1. InAsS (space group No. 11), tellurium replacing arsenic, substitution level 1/8: HSE06 (remark: doubtful: it includes the strain energy of another functional's geometry) substitutional energy 0.4 eV
2. Ba2SrCl6 (space group P-62m), Se substituting for Cl (12-fold site), 1 in 36: r2SCAN substitutional energy 3.5 eV
3. Sn3Sr9O2 (space group No. 164), germanium replacing tin (site 2 of 2), substitution level 1/6: r2SCAN substitutional energy 0.7 eV
4. NiSi2 (space group Fm-3m), Ti substituting for Si, 1 in 16: rev-vdW-DF2 (remark: doubtful: it includes the strain energy of another functional's geometry) substitutional energy -0.6 eV
5. lautite (CuAsS), tin replacing arsenic, substitution level 1/16: HSE06 substitutional energy 0.3 eV
6. Ga3In3As4Sb2 (space group No. 6), selenium replacing arsenic (site 4 of 4), substitution level 1/8: optB88-vdW (remark: doubtful: it includes the strain energy of another functional's geometry) substitutional energy -0.2 eV
7. ZnCdS2 (space group No. 25), phosphorus replacing sulfur (next to 4 Cd), substitution level 1/12: PET-OMat-S (machine-learned potential) substitutional energy 2.1 eV
8. Ca3LiSbO6 (space group No. 167), zinc replacing calcium, substitution level 1/12: MACE-MPA-0+D3(BJ) (machine-learned potential) substitutional energy 4.4 eV
9. Ba2IrPt3Ge4 (space group P-4m2), Cs substituting for Ba, 1 in 8: optB88-vdW (remark: doubtful: it includes the strain energy of another functional's geometry) substitutional energy 2.7 eV
10. Ga3Co4Mg (space group No. 166), germanium replacing gallium (8-fold site), substitution level 1/12: MACE-MPA-0 (machine-learned potential) substitutional energy 0.1 eV
11. Al4Cu4Mo3 (space group No. 8), silver replacing copper (site 4 of 4), substitution level 1/12: r2SCAN substitutional energy 0.9 eV
12. CdAt3 (space group No. 5), iodine replacing astatine (site 1 of 4), substitution level 1/24: HSE06 (remark: doubtful: it includes the strain energy of another functional's geometry) substitutional energy 0.2 eV
13. Y2CSe (space group No. 194), antimony replacing selenium, substitution level 1/8: vdW-DF3-opt1 (remark: doubtful: it includes the strain energy of another functional's geometry) substitutional energy 3.0 eV
14. GaAl4P2As3 (space group Cm), Ge substituting for Al (site 3 of 4), 1 in 12: r2SCAN substitutional energy 2.3 eV
15. L12 InAg3, lutetium replacing silver, substitution level 1/24: PET-OMat-S (machine-learned potential) substitutional energy -0.7 eV
16. ZrTe3 (space group No. 11), iodine replacing tellurium (site 1 of 3), substitution level 1/24: HSE06+D3(BJ) substitutional energy -0.5 eV
17. TaMoTe4, Bi substituting for Te (site 2 of 4) in a sheet, 1 in 24: HSE06 (remark: doubtful: it includes the strain energy of another functional's geometry) substitutional energy 1.2 eV
18. BaNi2Al9 (space group P6/mmm), Sn substituting for Al (2-fold site), 1 in 18: HSE06 substitutional energy 1.3 eV
19. Al3Ni4Hf (space group No. 166), silicon replacing aluminum (8-fold site), substitution level 1/12: r²SCAN+SOC (remark: doubtful: it includes the strain energy of another functional's geometry) substitutional energy 0.5 eV
20. TiZrPb2O6 (space group No. 160), antimony replacing lead (site 2 of 2), substitution level 1/8: MACE-MPA-0 (machine-learned potential) substitutional energy 0.7 eV
21. VRh3 (space group Pm-3m), In substituting for V, 1 in 8: TM (remark: doubtful: it includes the strain energy of another functional's geometry) substitutional energy 0.5 eV
22. Hf6GeAs2 (space group No. 157), titanium replacing hafnium (12-fold site), substitution level 1/18: MACE-MPA-0 (machine-learned potential) substitutional energy -0.1 eV
23. Cu2YCa2 (space group No. 127), manganese replacing copper, substitution level 1/12: r2SCAN substitutional energy 0.8 eV
24. Sb4STe5 (space group No. 6), bromine replacing tellurium (site 2 of 5), substitution level 1/20: MACE-MPA-0+D3(BJ) (machine-learned potential) substitutional energy -0.7 eV
25. hexagonal CrSi2, tellurium replacing silicon, substitution level 1/18: r²SCAN+rVV10 (remark: doubtful: it includes the strain energy of another functional's geometry) substitutional energy 4.8 eV
26. open-framework Si (Si24), substitutional chlorine atom (site 1 of 3), substitution level 1/60: LDA (remark: doubtful: it includes the strain energy of another functional's geometry) substitutional energy 1.6 eV
27. hexagonal delafossite CuYO2, mercury replacing copper, substitution level 1/8: mBEEF (remark: doubtful: it includes the strain energy of another functional's geometry) substitutional energy 2.0 eV
28. AlGa2In2As5 (space group No. 119), lead replacing indium, substitution level 1/6: HSE06 (remark: doubtful: it includes the strain energy of another functional's geometry) substitutional energy 1.7 eV
29. TiHf4NbC6 (space group P3m1), W substituting for Hf (site 1 of 4), 1 in 16: LDA (remark: doubtful: it includes the strain energy of another functional's geometry) substitutional energy 1.5 eV
30. Ag3LiBr4 (space group No. 121), zinc replacing lithium, substitution level 1/4: PBEsol substitutional energy 2.8 eV
31. InGa4Al3P8 (space group Pm), Sn substituting for Ga (site 3 of 3), 1 in 8: MACE-MPA-0 (machine-learned potential) substitutional energy 1.0 eV
32. HgCu2SiS2Te2 (space group No. 5), lead replacing copper, substitution level 1/8: AM05 (remark: doubtful: it includes the strain energy of another functional's geometry) substitutional energy 0.8 eV